Compound; System; Functional; Remark; Result
Si(100)-2×1:H, with a single H on every dimer atom; reaction Si-H* + Hf(MeCp)2Me(OMe) → Si-Hf(MeCp)2(OMe)* + CH4 (Hf(MeCp)2Me(OMe) = methoxo(methyl)bis(methylcyclopentadienyl)hafnium), 1.18 nm² periodic slab model; r2SCAN+rVV10; -; Hf-Si distance of the bond formed in the reaction, in the product geometry 2.87 Å
Si₀.₅Ge₀.₅ (100) (2x1, H termination, 1 H/dimer atom); reaction Si-H* + Hf(NEtMe)4 → Si-Hf(NEtMe)3* + HNEtMe (ligand exchange on a hydrogen-ended surface), 1.22 nm² simulation cell; r2SCAN+rVV10; one random arrangement of the alloy; Hf–Si distance for the bond formed in the reaction, in the product 2.80 Å